clean (110) surface of tungsten, MoCl5 adsorbed on a full inhibitor layer of butanal (bound by butanal → C4H7O* + ½ H2; 4.0 per nm²), less one molecule per cell,, 1.48 nm² periodic slab model / r2SCAN+rVV10 (remark: the inhibitors move aside, over an unknown barrier) / nearest-neighbor distance from the molecule's Cl to surface W: 2.43 Å / nearest-neighbor distance from the molecule's Mo to surface W: 2.60 Å / precursor Mo height above the top non-hydrogen atom of the undisturbed layer: -2.4 Å / total Bader charge of the adsorbed molecule: -1.64 e